r²SCAN run on Al (No. 225), under a constant hydrostatic pressure of 8 GPa, in tension along [111], other stresses relaxed, stress and strain counted from the hydrostatic state finished: true stress at 15% tensile strain = 16.7 GPa, true stress at 17.5% tensile strain = 18.0 GPa
r²SCAN run on Si (Fd-3m), ordered alloy with Ge on 1 of 32 Si sites, neutral Si31Ge cell of symmetry I-43m, in tension along [111], other stresses relaxed finished: true stress at 1% tensile strain = 1.90 GPa, true stress at 2.5% tensile strain = 4.66 GPa, true stress at 5% tensile strain = 8.98 GPa, true stress at 7.5% tensile strain = 12.8 GPa, true stress at 10% tensile strain = 16.1 GPa, true stress at 12.5% tensile strain = 18.7 GPa
GGA-PBEsol run on Al3Nb (No. 139), D022 structure, in tension along [110], other stresses relaxed finished: true stress at 1% tensile strain = 2.99 GPa, true stress at 2.5% tensile strain = 7.00 GPa, true stress at 5% tensile strain = 12.6 GPa, true stress at 7.5% tensile strain = 16.9 GPa, true stress at 10% tensile strain = 20.3 GPa, true stress at 12.5% tensile strain = 22.7 GPa
RPBE run on Ru (P63/mmc), under a constant hydrostatic pressure of 8 GPa, in tension along [2-1-10], other stresses relaxed, stress and strain counted from the hydrostatic state finished: true stress at 1% tensile strain = 4.80 GPa, true stress at 2.5% tensile strain = 11.2 GPa, true stress at 5% tensile strain = 20.0 GPa, true stress at 7.5% tensile strain = 26.0 GPa, true stress at 10% tensile strain = 29.6 GPa, true stress at 12.5% tensile strain = 30.4 GPa
RPBE run on MoSi2 (No. 139), C11b structure, in tension along [001], other stresses relaxed finished: true stress at 1% tensile strain = 4.34 GPa, true stress at 2.5% tensile strain = 10.2 GPa, true stress at 5% tensile strain = 18.1 GPa, true stress at 7.5% tensile strain = 23.8 GPa
GGA-PBEsol run on W (Im-3m), in uniaxial strain normal to (111), lateral lattice held finished: true stress at 1.2% tensile strain = 5.93 GPa, true stress at 3% tensile strain = 13.8 GPa, true stress at 6% tensile strain = 24.4 GPa, true stress at 9% tensile strain = 32.7 GPa, true stress at 12% tensile strain = 38.7 GPa, true stress at 15% tensile strain = 43.1 GPa
r²SCAN run on Ga2O3 (No. 12), β-gallia-type structure, axes b < c < a, β = 104°, in tension along [100], other stresses relaxed finished: true stress at 11.2% tensile strain = 11.7 GPa, true stress at 12.5% tensile strain = 10.5 GPa
r²SCAN run on AlNi (No. 221), in uniaxial strain normal to (111), lateral lattice held (remark: past the first instability in r2SCAN) finished: true stress at 15% tensile strain = 27.3 GPa, true stress at 18% tensile strain = 28.7 GPa, true stress at 21% tensile strain = 29.4 GPa, true stress at 24% tensile strain = 29.7 GPa, true stress at 27% tensile strain = 29.8 GPa, true stress at 30% tensile strain = 29.7 GPa
GGA-PBEsol run on AlN (No. 186), ordered alloy with tin at a site fraction x = 1/8 on the aluminum sublattice, wurtzite structure, neutral Al7SnN8 cell of symmetry P3m1, in tension along [0001], other stresses relaxed finished: true stress at 13.1% tensile strain = 29.3 GPa
r²SCAN run on TiN (No. 225), in uniaxial strain normal to (110), lateral lattice held (remark: run without spin, though a magnetic state lies lower at the highest stress) finished: true stress at 1.2% tensile strain = 6.51 GPa, true stress at 3% tensile strain = 15.2 GPa, true stress at 6% tensile strain = 27.4 GPa
GGA-PBEsol run on Cu (No. 225), in tension along [221], other stresses relaxed finished: true stress at 1% tensile strain = 1.85 GPa, true stress at 2.5% tensile strain = 4.22 GPa, true stress at 5% tensile strain = 6.67 GPa, true stress at 6.2% tensile strain = 7.07 GPa, true stress at 6.7% tensile strain = 7.12 GPa, true stress at 7.5% tensile strain = 7.02 GPa
r²SCAN run on SrTiO3 (Pm-3m), cubic perovskite structure, in tension along [111], other stresses relaxed (remark: in r2SCAN the structure is unstable, or nearly so, even before it's strained; run without spin, though a magnetic state lies lower at the highest stress) finished: true stress at 45% tensile strain = 61.1 GPa, true stress at 47.5% tensile strain = 61.0 GPa, true stress at 50% tensile strain = 60.6 GPa, true stress at 52.5% tensile strain = 60.1 GPa, true stress at 55% tensile strain = 59.2 GPa
RPBE run on TiSi2 (No. 70), C54 structure, axes b < a < c, in tension along [100], other stresses relaxed finished: true stress at 1% tensile strain = 2.83 GPa, true stress at 2.5% tensile strain = 6.63 GPa, true stress at 5% tensile strain = 11.8 GPa, true stress at 7.5% tensile strain = 15.7 GPa, true stress at 10% tensile strain = 18.5 GPa, true stress at 11.6% tensile strain = 19.3 GPa
r²SCAN run on GaN (P63mc), wurtzite structure, under a constant hydrostatic pressure of 8 GPa, in tension along [0001], other stresses relaxed, stress and strain counted from the hydrostatic state finished: true stress at 15% tensile strain = 44.4 GPa, true stress at 15.8% tensile strain = 44.7 GPa, true stress at 17.5% tensile strain = 43.8 GPa, true stress at 20% tensile strain = 37.8 GPa
RPBE run on CoSi2 (No. 225), fluorite-type structure, in tension along [110], other stresses relaxed finished: true stress at 13.8% tensile strain = 23.1 GPa
GGA-PBEsol run on TaLiO3 (No. 161), LiNbO3-type structure, in tension along [10-10], other stresses relaxed finished: true stress at 1% tensile strain = 1.99 GPa, true stress at 2.5% tensile strain = 4.82 GPa, true stress at 5% tensile strain = 8.90 GPa, true stress at 7.5% tensile strain = 11.9 GPa, true stress at 8.8% tensile strain = 12.8 GPa, true stress at 9.3% tensile strain = 12.9 GPa
GGA-PBEsol run on NiSi (No. 62), MnP-type structure, axes b < a < c, in tension along [100], other stresses relaxed (remark: not well converged with the k-mesh, so an early peak may not be real) finished: true stress at 1% tensile strain = 1.60 GPa, true stress at 2.5% tensile strain = 3.20 GPa, true stress at 3.1% tensile strain = 3.86 GPa, true stress at 3.8% tensile strain = 4.51 GPa, true stress at 4.4% tensile strain = 4.44 GPa, true stress at 5% tensile strain = 4.13 GPa
r²SCAN run on SiO2 (No. 152), α-quartz structure, in tension along [10-11], other stresses relaxed (remark: the indices depend on the axes' setting, which may be turned 180° about c from the usual one) finished: true stress at 1% tensile strain = 0.74 GPa, true stress at 2.5% tensile strain = 1.79 GPa, true stress at 5% tensile strain = 3.50 GPa, true stress at 7.5% tensile strain = 5.89 GPa, true stress at 8.8% tensile strain = 7.96 GPa, true stress at 10% tensile strain = 10.4 GPa
RPBE run on SiC (No. 186), 4H polytype, in uniaxial strain normal to (11-20), lateral lattice held finished: true stress at 18% tensile strain = 48.8 GPa, true stress at 21% tensile strain = 51.2 GPa, true stress at 24% tensile strain = 52.4 GPa, true stress at 27% tensile strain = 52.7 GPa, true stress at 30% tensile strain = 52.1 GPa, true stress at 33% tensile strain = 50.9 GPa
GGA-PBEsol run on PtAl2 (Fm-3m), fluorite-type structure, in tension along [110], other stresses relaxed finished: true stress at 15% tensile strain = 20.9 GPa, true stress at 17.5% tensile strain = 22.8 GPa
GGA-PBEsol run on GaAs (F-43m), ordered alloy with P on 1 of 8 As sites, neutral Ga8As7P cell of symmetry F-43m, in tension along [111], other stresses relaxed finished: true stress at 15% tensile strain = 13.1 GPa, true stress at 15.9% tensile strain = 13.1 GPa, true stress at 17.5% tensile strain = 13.0 GPa, true stress at 20% tensile strain = 11.9 GPa
r²SCAN run on RuAl (Pm-3m), in tension along [110], other stresses relaxed (remark: run without spin, though a magnetic state lies lower at the highest stress) finished: true stress at 15% tensile strain = 32.3 GPa
r²SCAN run on In (No. 139), body-centred tetragonal structure, in tension along [001], other stresses relaxed (remark: in r2SCAN the structure is unstable, or nearly so, even before it's strained) finished: true stress at 30% tensile strain = 4.30 GPa, true stress at 32.5% tensile strain = 4.44 GPa, true stress at 35% tensile strain = 4.52 GPa, true stress at 37.5% tensile strain = 4.56 GPa, true stress at 40% tensile strain = 4.57 GPa, true stress at 42.5% tensile strain = 4.56 GPa
GGA-PBEsol run on TaN (No. 187), WC-type structure, in tension along [0001], other stresses relaxed (remark: past the first instability in r2SCAN) finished: true stress at 32.5% tensile strain = 118.1 GPa, true stress at 35% tensile strain = 116.6 GPa, true stress at 37.5% tensile strain = 113.7 GPa
RPBE run on Mo (Im-3m), in tension along [221], other stresses relaxed finished: true stress at 1% tensile strain = 2.55 GPa, true stress at 2.5% tensile strain = 6.16 GPa, true stress at 5% tensile strain = 11.5 GPa, true stress at 7.5% tensile strain = 15.9 GPa, true stress at 10% tensile strain = 19.5 GPa, true stress at 12.5% tensile strain = 22.1 GPa
GGA-PBEsol run on BN (F-43m), in tension along [111], other stresses relaxed finished: true stress at 10.6% tensile strain = 61.5 GPa, true stress at 11.2% tensile strain = 61.4 GPa, true stress at 11.9% tensile strain = 59.7 GPa, true stress at 12.5% tensile strain = 55.7 GPa
r²SCAN run on ZrO2 (No. 137), tetragonal structure, in tension along [001], other stresses relaxed finished: true stress at 1% tensile strain = 2.71 GPa, true stress at 2.5% tensile strain = 6.21 GPa
r²SCAN run on Ag (Fm-3m), in tension along [110], other stresses relaxed finished: true stress at 1% tensile strain = 0.68 GPa, true stress at 2.5% tensile strain = 1.54 GPa, true stress at 5% tensile strain = 2.41 GPa, true stress at 6.2% tensile strain = 2.60 GPa, true stress at 6.9% tensile strain = 2.64 GPa, true stress at 7.5% tensile strain = 2.67 GPa
RPBE run on Rh (No. 225), in tension along [100], other stresses relaxed (remark: past the first instability in r2SCAN) finished: true stress at 27.5% tensile strain = 32.0 GPa, true stress at 30% tensile strain = 32.2 GPa, true stress at 32.5% tensile strain = 32.1 GPa, true stress at 35% tensile strain = 31.7 GPa, true stress at 37.5% tensile strain = 31.0 GPa
r2SCAN+rVV10 run on C (No. 194), graphitic structure, in tension along [2-1-10], other stresses relaxed finished: true stress at 25% tensile strain = 120.5 GPa, true stress at 27.5% tensile strain = 121.1 GPa, true stress at 30% tensile strain = 121.2 GPa, true stress at 32.5% tensile strain = 120.7 GPa, true stress at 35% tensile strain = 119.4 GPa, true stress at 37.5% tensile strain = 118.1 GPa
r²SCAN run on CaF2 (No. 225), fluorite-type structure, in tension along [100], other stresses relaxed (remark: past the first instability in r2SCAN) finished: true stress at 42.5% tensile strain = 40.4 GPa, true stress at 45% tensile strain = 40.9 GPa, true stress at 47.5% tensile strain = 41.2 GPa, true stress at 50% tensile strain = 41.4 GPa, true stress at 52.5% tensile strain = 41.4 GPa, true stress at 55% tensile strain = 41.2 GPa
r²SCAN run on Si3N4 (P63/m), β-Si3N4-type structure, in uniaxial strain normal to (10-10), lateral lattice held finished: true stress at 24% tensile strain = 15.1 GPa